Simulation summary

Compound; System; Functional; Remark; Result
TiSi(111) film on Si(001) substrate, Zr on the Ti site at the interface; 1.12×10¹⁴ per cm²; r2SCAN; "an idealized interface; this method failed its lab check"; "energy of an interstitial in bulk Si relative to the main interface site 4.30 eV; E(Ti site, 2nd TiSi atomic layer) − E(main interface site) 0.00 eV; energy on the Ti site in the third TiSi atomic layer relative to the main interface site 0.37 eV; relative energy (Ti site in bulk-like TiSi vs. main interface site) 0.42 eV"
H as an interstitial at the interface of NiSi2(110) on Si(110); 1.59×10¹⁴ per cm²; r2SCAN; "another sort of site lies lower; an idealized interface; this method failed its lab check"; "energy of an interstitial in bulk Si relative to the main interface site 1.14 eV; E(X_Si, interface) − E(X, main interface site) -0.09 eV; ΔE (interface interstitial minus main interface site) 0.00 eV; energy difference ΔE for Si-site substitution in the first NiSi2 atomic layer, measured from the main interface site -0.07 eV; relative energy (Si site in bulk-like NiSi2 vs. main interface site) 0.32 eV; E_rel of an interstitial in the NiSi2 interior vs. the main interface site 1.30 eV"
Ga in place of Si at the interface of CoSi2(001) on Si(001), with half a plane of Co; 1.69×10¹⁴ per cm²; r2SCAN; "the contact is strongly strained; an idealized interface; this method failed its lab check"; "E(Si site, 2nd CoSi2 atomic layer) − E(main interface site) 0.00 eV; relative energy (Si site in bulk-like CoSi2 vs. main interface site) 0.56 eV"
Ge_Si at the TiC(111)/4H-SiC(000-1) interface; 3.05×10¹⁴ per cm²; HSE06; "an idealized interface; the same calculation in r2SCAN failed its lab check on Si and Ge"; "relative energy of the dopant on a bulk-like Si site in 4H-SiC, referenced to the main interface site -0.03 eV; energy difference with respect to the main interface site for an impurity on an Si lattice site in the fourth atomic plane of the 4H polytype of SiC 0.00 eV; E(X_Si, second atomic layer, 4H-SiC) − E(main interface site) 0.12 eV"